Calculated properties

Q: What does DFT (PBE) give for the Li(i)⁰ defect in WCr3O8 (space group Cmmm) (24-atom cell, from the pure elements) (remark: doubtful: it includes the strain energy of another functional's geometry)?
A: The formation energy E_f is -1.38 eV.

Q: What does HSE03 give for the (010) surface of Ge2STe (space group Cm) (17.9 Å film) (remark: doubtful: the cells may differ in a second way, such as a distortion that only some of them made, so their differences needn't come from the stated change)?
A: The calculated electronic band gap is 0.80 eV.

Task: estimate the DFT (PBE) result for the (11-20) surface of ordered Cd0.5Zn0.5O (space group R3m) (3.4 Å film).
Answer: E_surf 0.50 J/m²

Q: What does BLYP give for the (11-20) surface of Li4CdP2 (space group R-3m) (6.6 Å film)?
A: The EA is 2.69 eV.

Q: What does DFT (PBEsol) give for the (110) surface of Heusler VMn2Al (space group Fm-3m) (4.1 Å film) (remark: doubtful)?
A: The average nearest-neighbor distance is 2.369 Å, the film thickness t from the outermost nuclear positions is 2.719 Å and the smallest interatomic separation is 2.319 Å.

Task: estimate the DFT (PBE) result for a sheet of BiSc3Se2Te2S2.
Answer: enthalpy of mixing from the two-dimensional end members BiSc3Se2Te4 and BiSc3Se2S4 of the same structure type 14.48 meV atom⁻¹

Task: estimate the DFT (PBE) result for the (100) surface of TiWNi4 (space group C2/m) (7.8 Å film).
Answer: electronic DOS in a window of about ±0.2 eV centered on the Fermi energy 1.148 states/eV per atom

Task: estimate the r2SCAN meta-GGA result for ordered InSe0.5S0.5 (space group P4/mmm).
Answer: crystal density 5.921 g/cm3, average nearest-neighbor distance 2.856 Å, mean interatomic distance between selenium and its 6 nearest neighbouring atoms 2.880 Å and mean interatomic distance between sulfur and its 6 nearest neighbouring atoms 2.880 Å

Q: What does MACE-MPA-0 (machine-learned potential) give for Ga3BAs4 (space group P-43m)?
A: The cell volume per atom is 21.1 Å³ per atom.

Task: estimate the DFT-LDA result for the Zn(Ga) defect in Ti2Ga (space group P63/mmc) (1 in 12).
Answer: electronic DOS in a window of about ±0.4 eV centered on the Fermi energy 1.057 states/eV per atom

Task: estimate the DFT (PBE) result for diamond (C).
Answer: lattice parameter a 3.573 Å
In experiments on it, a = 3.57 Å (cubic, 298 K).

Task: estimate the DFT (PBEsol) result for the Si(V)⁰ defect in A15 V3Si (32-atom cell, Si-rich) (remark: doubtful: it includes the strain energy of another functional's geometry).
Answer: formation energy E_f -0.91 eV

Q: What does PW91 give for a 2D sheet of BiSc2SbTe6?
A: The calculated electronic band gap is 0.91 eV.

Task: estimate the DFT-LDA result for the Ge(Sn) defect in SnSb2Se2Te2 (space group R-3m) (1 in 4).
Answer: electronic DOS in a window of about ±0.4 eV centered on the Fermi energy 0.389 states/eV per atom

Q: What does DFT-LDA give for the (11-20) surface of CoAg (space group P-6m2) (7.9 Å film)?
A: The E_vac − E_F is 4.58 eV.

Task: estimate the r²SCAN+rVV10 result for the Ga(Si) defect (site 2 of 2) in alpha-Si3N4 (space group P31c) (1 in 12).
Answer: total spin moment per cell 1 Bohr magnetons and maximum site-projected spin moment 0.201 Bohr magnetons

Task: estimate the SevenNet-0 (machine-learned potential) result for the (10-10) surface of InAlO3 (space group P63/mmc) (8.5 Å film).
Answer: E_surf 0.81 J/m²

Q: What does HSE06+D3(BJ) give for Sc4InN5 (space group C2/m)?
A: The calculated smallest direct gap is 2.387 eV.

Task: estimate the PBE+D3(BJ) result for Ga2AlIn3P4As2 (space group Cm).
Answer: calculated electronic band gap 0.68 eV

Task: estimate the HSE06@PBE result for a 2D sheet of MgSn3O4 (space group Pmm2) (1 layer).
Answer: calculated electronic band gap 3.52 eV

Q: What does PBE+D3(BJ) give for 1T-TiSe2?
A: The formation energy is -1.13 eV atom⁻¹.

Q: What does DFT (PBEsol) give for a neutral S interstitial in Mn2SSe (space group R-3m) (28-atom cell, from the pure elements)?
A: The formation energy E_f is 1.17 eV.

Q: What does revPBE+D3(BJ) give for the Ag(S)⁰ defect (site 2 of 3) in La3AgGeS7 (space group P63) (24-atom cell)?
A: The calculated widest band gap in the vicinity of the Fermi level is 1.261 eV and the calculated gap between the highest occupied and lowest unoccupied levels is 0.000 eV.
Measurements on undoped La3AgGeS7 (hexagonal, P63) find a band gap of 2.5 eV.

Q: What does r2SCAN meta-GGA give for the Ge(C) defect in Sr2Sc2CAs2 (space group P-6m2) (1 in 4)?
A: The energy of substitution is -1.66 eV.

Q: What does DFT (PBEsol) give for a 2D sheet of TaSe2?
A: The lattice parameter a is 3.421 Å and the geometric thickness (center to center of the outermost atoms) is 3.341 Å.

Task: estimate the PET-OMat-S (machine-learned potential) result for the Hf(Y) defect in YAuCu4 (space group F-43m) (1 in 4).
Answer: energy of substitution 0.40 eV

Q: What does PBE+D3(BJ) give for InSb3Te6 (space group Pm)?
A: The cell volume per atom is 31.1 Å³ per atom.

Q: What does r2SCAN meta-GGA give for Pb4Te3S (space group Pm-3m)?
A: The Hill shear modulus is 27.22 GPa, the polycrystalline Young's modulus (Hill) is 68.34 GPa, the ν_VRH is 0.255, the longitudinal wave speed c_L in a polycrystal is 3.248 km s⁻¹, the polycrystalline transverse sound velocity is 1.862 km s⁻¹ and the Debye temperature Θ_D from the average sound velocity is 192.2 K.

Task: estimate the PET-MAD-S 1.6 (machine-learned potential) result for ordered Sc0.75In0.25N (space group Pm-3m).
Answer: Debye temperature Θ_D from the average sound velocity 746.1 K

Q: What does DFT (PBE) give for the (0001) surface of ordered Sn0.5Ge0.5 (space group R-3m) (21.5 Å film, hydrogen-capped)?
A: The calculated electronic band gap is 0.00 eV.

Q: What does HSE06@PBE give for the (010) surface of Ga3AlAs2P2 (space group Cm) (9.8 Å film)?
A: The ionization energy is 5.63 eV.

Q: What does PBE+D3(BJ) give for W2MoS6 (space group Cm)?
A: The cell volume per atom is 17.3 Å³ per atom.